Simulation summary

Within DFT (PBEsol), a Be-for-Ge substitution (6-fold site) in γ-Ge3N4 in Fd-3m, no. 227 (1 in 12) is found to have a substitution energy of 0.89 eV.